alpha-germanium, V(Ge)–V(Ge) complex, at the measured lattice, charge -2, spin 1, about C2h symmetry, nucleus: Ge with 4 Ge at 2.45 to 2.52 Å, 2.52 Å from the atom with the most spin, mean of 4 alike by PBEsol on HSE06 geometries (remark: the ground state is unsure; probably depends on the cell's size; the isotropic part lacks core polarization) -> isotropic component of the germanium-73 hyperfine tensor -4.41 MHz, anisotropic ⁷³Ge hyperfine coupling constant b (A∥ = a + 2b) -0.78 MHz
zinc-blende SiGe, V(Ge)–V(Si) complex, an ordered alloy, charge -2, spin 1, about Cs symmetry, nucleus: Ge with 3 Si at 2.41 to 2.44 Å, 3.41 Å from the atom with the most spin by HSE06 (remark: the isotropic part lacks core polarization) -> isotropic component of the germanium-73 hyperfine tensor -115 MHz, anisotropic ⁷³Ge hyperfine coupling constant b (A∥ = a + 2b) -5.30 MHz